According to PBE+D3, In2Al5P7 [I-4m2] (remark: doubtful: it includes the strain energy of another functional's geometry) has a formation energy from the elements of -0.5 eV/atom. According to DFT-PBEsol, BiSc3N4 [C2/m] (on the lattice of YSc3N4) has an average nearest-neighbor distance of 2.197 Å and an average of the 6 shortest interatomic distances from the Bi site of 2.428 Å.